DFT results

isolated neutral Pd–Cd atom pair, stationary Cd atom bombarded by Pd at the stated lab energy, classical treatment, repulsive wall only, lowest state found; scalar-relativistic r²SCAN (remark: not checked against measurements); elastic stopping cross section at 195 eV: 510 eV Å²; elastic stopping cross section at 584 eV: 982 eV Å²; elastic stopping cross section at 1947 eV: 1830 eV Å²; elastic stopping cross section at 5840 eV: 3030 eV Å²
isolated neutral Ca–Ag atom pair, stationary Ca atom bombarded by Ag at the stated lab energy, classical treatment, repulsive wall only, lowest state found; scalar-relativistic r²SCAN (remark: not checked against measurements); elastic stopping cross section at 369 eV: 593 eV Å²; elastic stopping cross section at 1107 eV: 1090 eV Å²; elastic stopping cross section at 3691 eV: 1990 eV Å²; elastic stopping cross section at 11074 eV: 2990 eV Å²
isolated neutral N–Cu atom pair, stationary N atom bombarded by Cu at the stated lab energy, classical treatment, repulsive wall only, lowest state found; scalar-relativistic r²SCAN (remark: not checked against measurements); elastic stopping cross section at 554 eV: 329 eV Å²; elastic stopping cross section at 1661 eV: 563 eV Å²; elastic stopping cross section at 5537 eV: 929 eV Å²; elastic stopping cross section at 16610 eV: 1190 eV Å²
isolated neutral F–Ti atom pair, stationary Ti atom bombarded by F at the stated lab energy, classical treatment, repulsive wall only, lowest state found; scalar-relativistic r²SCAN (remark: not checked against measurements); elastic stopping cross section at 140 eV: 123 eV Å²; elastic stopping cross section at 419 eV: 214 eV Å²; elastic stopping cross section at 1397 eV: 349 eV Å²; elastic stopping cross section at 4191 eV: 434 eV Å²
isolated neutral Be–Sr atom pair, stationary Sr atom bombarded by Be at the stated lab energy, classical treatment, repulsive wall only, lowest state found; scalar-relativistic r²SCAN (remark: not checked against measurements); elastic stopping cross section at 110 eV: 45.1 eV Å²; elastic stopping cross section at 331 eV: 68.3 eV Å²; elastic stopping cross section at 1103 eV: 96.3 eV Å²; elastic stopping cross section at 3309 eV: 111 eV Å²
an isolated pair of neutral Ti and Ag atoms, lowest electronic state found, classical scattering by the repulsive part of the potential, Ag striking Ti at rest, by laboratory energy; scalar-relativistic r²SCAN (remark: not checked against measurements); elastic stopping cross section at 325 eV: 557 eV Å²; elastic stopping cross section at 976 eV: 1030 eV Å²; elastic stopping cross section at 3253 eV: 1910 eV Å²; elastic stopping cross section at 9760 eV: 2950 eV Å²
isolated neutral Na–Tl atom pair, stationary Na atom bombarded by Tl at the stated lab energy, classical treatment, repulsive wall only, lowest state found; scalar-relativistic r²SCAN (remark: not checked against measurements); elastic stopping cross section at 989 eV: 708 eV Å²; elastic stopping cross section at 2967 eV: 1280 eV Å²; elastic stopping cross section at 9890 eV: 2170 eV Å²; elastic stopping cross section at 29670 eV: 3230 eV Å²
isolated neutral Cl–Pd atom pair, stationary Pd atom bombarded by Cl at the stated lab energy, classical treatment, repulsive wall only, lowest state found; scalar-relativistic r²SCAN (remark: not checked against measurements); elastic stopping cross section at 133 eV: 186 eV Å²; elastic stopping cross section at 400 eV: 353 eV Å²; elastic stopping cross section at 1333 eV: 633 eV Å²; elastic stopping cross section at 3999 eV: 925 eV Å²
isolated neutral S–Au atom pair, stationary Au atom bombarded by S at the stated lab energy, classical treatment, repulsive wall only, lowest state found; scalar-relativistic r²SCAN (remark: not checked against measurements); elastic stopping cross section at 116 eV: 114 eV Å²; elastic stopping cross section at 349 eV: 218 eV Å²; elastic stopping cross section at 1163 eV: 396 eV Å²; elastic stopping cross section at 3488 eV: 607 eV Å²
isolated neutral F–Os atom pair, stationary F atom bombarded by Os at the stated lab energy, classical treatment, repulsive wall only, lowest state found; scalar-relativistic r²SCAN (remark: not checked against measurements); elastic stopping cross section at 1101 eV: 536 eV Å²; elastic stopping cross section at 3304 eV: 1000 eV Å²; elastic stopping cross section at 11013 eV: 1800 eV Å²; elastic stopping cross section at 33039 eV: 2670 eV Å²
an isolated pair of neutral Y and Ir atoms, lowest electronic state found, classical scattering by the repulsive part of the potential, Y striking Ir at rest, by laboratory energy; scalar-relativistic r²SCAN (remark: not checked against measurements); elastic stopping cross section at 146 eV: 304 eV Å²; elastic stopping cross section at 439 eV: 619 eV Å²; elastic stopping cross section at 1463 eV: 1220 eV Å²; elastic stopping cross section at 4388 eV: 2030 eV Å²
isolated neutral B–O atom pair, stationary B atom bombarded by O at the stated lab energy, classical treatment, repulsive wall only, lowest state found; scalar-relativistic r²SCAN (remark: not checked against measurements); elastic stopping cross section at 248 eV: 135 eV Å²; elastic stopping cross section at 744 eV: 201 eV Å²; elastic stopping cross section at 2480 eV: 232 eV Å²; elastic stopping cross section at 7440 eV: 225 eV Å²